Calculated properties

Calculations on the 121Sb Mössbauer spectrum of Y4CBiSb (Cmcm) with r²SCAN+rVV10 yield a chemical isomer shift of antimony with respect to InSb of 1.76 mm/s, an antimony nuclear quadrupole coupling e²Qq of 3.26 mm/s, an electric field gradient (EFG) Vzz at antimony nuclei of -7.44 ×10²¹ V/m² and a ηQ(Sb) of 0.03.
With r²SCAN+rVV10, we obtain for the 121Sb Mössbauer spectrum of wurtzite InSb (P63mc) a chemical isomer shift of antimony with respect to InSb of 0.52 mm/s, an antimony nuclear quadrupole coupling e²Qq of -0.63 mm/s, an electric field gradient (EFG) Vzz at antimony nuclei of 1.43 ×10²¹ V/m² and a ηQ(Sb) of 0.00.
Calculations on the 121Sb Mössbauer spectrum of BaCu2Sb2Se6 (P-1) with r²SCAN+rVV10 yield a chemical isomer shift of antimony with respect to InSb of -5.39 mm/s, an antimony nuclear quadrupole coupling e²Qq of 5.82 mm/s, an electric field gradient (EFG) Vzz at antimony nuclei of -13.3 ×10²¹ V/m² and a ηQ(Sb) of 0.87.
With r²SCAN+rVV10, we obtain for the 121Sb Mössbauer spectrum of CsTiSbO4 (P21/m) a chemical isomer shift of antimony with respect to InSb of -2.03 mm/s, an antimony nuclear quadrupole coupling e²Qq of 14.41 mm/s, an electric field gradient (EFG) Vzz at antimony nuclei of -32.9 ×10²¹ V/m² and a ηQ(Sb) of 0.10.
Calculations on the 121Sb Mössbauer resonance in LaCrSbO6 (Cc) with r2SCAN yield a chemical isomer shift of antimony with respect to InSb of 7.66 mm/s, an antimony nuclear quadrupole coupling e²Qq of -3.63 mm/s, an electric field gradient (EFG) Vzz at antimony nuclei of 8.29 ×10²¹ V/m² and a ηQ(Sb) of 0.32.
With r2SCAN, we obtain for the 121Sb Mössbauer spectrum of Ca2RhIrSb2 (Ibam) a chemical isomer shift of antimony with respect to InSb of 1.82 mm/s, an antimony nuclear quadrupole coupling e²Qq of 4.51 mm/s, an electric field gradient (EFG) Vzz at antimony nuclei of -10.3 ×10²¹ V/m² and a ηQ(Sb) of 0.10.
Calculations on the 121Sb Mössbauer spectrum of ScSbSe3 (P21/m) with r²SCAN+rVV10 yield a chemical isomer shift of antimony with respect to InSb of -6.56 mm/s, an antimony nuclear quadrupole coupling e²Qq of 3.75 mm/s, an electric field gradient (EFG) Vzz at antimony nuclei of -8.56 ×10²¹ V/m² and a ηQ(Sb) of 0.04.
Calculations on the 121Sb Mössbauer spectrum of Ti5NbSb2 (P-4m2) with r2SCAN yield a chemical isomer shift of antimony with respect to InSb of 3.03 mm/s, an antimony nuclear quadrupole coupling e²Qq of -0.31 mm/s, an electric field gradient (EFG) Vzz at antimony nuclei of 0.71 ×10²¹ V/m² and a ηQ(Sb) of 0.89.
Calculations on the 121Sb Mössbauer resonance in Pt8In2Sb (P4/mmm) with r2SCAN yield a chemical isomer shift of antimony with respect to InSb of 2.92 mm/s and an antimony nuclear quadrupole coupling e²Qq of 0.53 mm/s.
Calculations on the 121Sb Mössbauer resonance in vanadium diantimonide (I4/mcm) with r2SCAN yield a chemical isomer shift of antimony with respect to InSb of -0.98 mm/s, an antimony nuclear quadrupole coupling e²Qq of -4.44 mm/s, an electric field gradient (EFG) Vzz at antimony nuclei of 10.1 ×10²¹ V/m² and a ηQ(Sb) of 0.48.
With r2SCAN, we obtain for the 121Sb Mössbauer resonance in Au14GeSb (Amm2) a chemical isomer shift of antimony with respect to InSb of -3.08 mm/s, an antimony nuclear quadrupole coupling e²Qq of 3.15 mm/s, an electric field gradient (EFG) Vzz at antimony nuclei of -7.18 ×10²¹ V/m² and a ηQ(Sb) of 0.36.
With r²SCAN+rVV10, we obtain for the 121Sb Mössbauer resonance in Y3SbS (Pnma) a chemical isomer shift of antimony with respect to InSb of 1.77 mm/s, an antimony nuclear quadrupole coupling e²Qq of 4.95 mm/s, an electric field gradient (EFG) Vzz at antimony nuclei of -11.3 ×10²¹ V/m² and a ηQ(Sb) of 0.74.
With r²SCAN+rVV10, we obtain for the 121Sb Mössbauer resonance in LaCu2Sb2O4S2 (I4/mmm) a chemical isomer shift of antimony with respect to InSb of -6.16 mm/s, an antimony nuclear quadrupole coupling e²Qq of 7.13 mm/s, an electric field gradient (EFG) Vzz at antimony nuclei of -16.3 ×10²¹ V/m² and a ηQ(Sb) of 0.00.
With r²SCAN+rVV10, we obtain for the 121Sb Mössbauer resonance in BaZn3Sb3 (R-3) a chemical isomer shift of antimony with respect to InSb of 0.29 mm/s, an antimony nuclear quadrupole coupling e²Qq of 5.41 mm/s, an electric field gradient (EFG) Vzz at antimony nuclei of -12.3 ×10²¹ V/m² and a ηQ(Sb) of 0.70.
With r²SCAN+rVV10, we obtain for the 121Sb Mössbauer spectrum of AuSn2Sb (R3m) a chemical isomer shift of antimony with respect to InSb of -2.06 mm/s, an antimony nuclear quadrupole coupling e²Qq of -5.33 mm/s, an electric field gradient (EFG) Vzz at antimony nuclei of 12.2 ×10²¹ V/m² and a ηQ(Sb) of 0.00.
Calculations on the 121Sb Mössbauer spectrum of Cs2MgZnSb2 (Ibam) with r²SCAN+rVV10 yield a chemical isomer shift of antimony with respect to InSb of 0.94 mm/s, an antimony nuclear quadrupole coupling e²Qq of 3.07 mm/s, an electric field gradient (EFG) Vzz at antimony nuclei of -7.01 ×10²¹ V/m² and a ηQ(Sb) of 0.29.
With r2SCAN, we obtain for the 121Sb Mössbauer resonance in LiSbTe3O12 (P2) a chemical isomer shift of antimony with respect to InSb of 8.13 mm/s, an antimony nuclear quadrupole coupling e²Qq of 2.44 mm/s, an electric field gradient (EFG) Vzz at antimony nuclei of -5.57 ×10²¹ V/m² and a ηQ(Sb) of 0.07.
Calculations on the 121Sb Mössbauer resonance in KSbP2S6 (P21) with r2SCAN yield a chemical isomer shift of antimony with respect to InSb of -6.55 mm/s, an antimony nuclear quadrupole coupling e²Qq of 7.16 mm/s, an electric field gradient (EFG) Vzz at antimony nuclei of -16.3 ×10²¹ V/m² and a ηQ(Sb) of 0.12.
Calculations on the 121Sb Mössbauer resonance in Y6Si2SbTe3 (C2/m) with r²SCAN+rVV10 yield a chemical isomer shift of antimony with respect to InSb of 1.59 mm/s, an antimony nuclear quadrupole coupling e²Qq of -0.65 mm/s, an electric field gradient (EFG) Vzz at antimony nuclei of 1.49 ×10²¹ V/m² and a ηQ(Sb) of 0.86.
Calculations on the 121Sb Mössbauer resonance in Sc6MgSb2 (P-62m) with r2SCAN yield a chemical isomer shift of antimony with respect to InSb of 1.75 mm/s, an antimony nuclear quadrupole coupling e²Qq of -0.97 mm/s, an electric field gradient (EFG) Vzz at antimony nuclei of 2.21 ×10²¹ V/m² and a ηQ(Sb) of 0.00.
Calculations on the 121Sb Mössbauer resonance in CaEuCu2Sb2 (P-3m1) with r2SCAN yield a chemical isomer shift of antimony with respect to InSb of 2.09 mm/s, an antimony nuclear quadrupole coupling e²Qq of 2.83 mm/s, an electric field gradient (EFG) Vzz at antimony nuclei of -6.46 ×10²¹ V/m² and a ηQ(Sb) of 0.00.
With r2SCAN, we obtain for the 121Sb Mössbauer resonance in NH4Sb4F13 (I-4) a chemical isomer shift of antimony with respect to InSb of -6.81 mm/s, an antimony nuclear quadrupole coupling e²Qq of 16.01 mm/s, an electric field gradient (EFG) Vzz at antimony nuclei of -36.5 ×10²¹ V/m² and a ηQ(Sb) of 0.08.
With r²SCAN+rVV10, we obtain for the 121Sb Mössbauer spectrum of BaBiSb (P21/m) a chemical isomer shift of antimony with respect to InSb of -1.07 mm/s, an antimony nuclear quadrupole coupling e²Qq of 19.41 mm/s, an electric field gradient (EFG) Vzz at antimony nuclei of -44.3 ×10²¹ V/m² and a ηQ(Sb) of 0.21.
Calculations on the 121Sb Mössbauer resonance in SbP5O15 (P21/m) with r²SCAN+rVV10 yield a chemical isomer shift of antimony with respect to InSb of 9.52 mm/s, an antimony nuclear quadrupole coupling e²Qq of 7.57 mm/s, an electric field gradient (EFG) Vzz at antimony nuclei of -17.3 ×10²¹ V/m² and a ηQ(Sb) of 0.31.